compound  system  method  on-site IFC of Ta (isotropic) [eV/Å²]
zinc blende gallium antimonide  Ta incorporated on the Ga sublattice (Ta_Ga), neutral, 2 unpaired electrons  DFT (r2SCAN)  13.0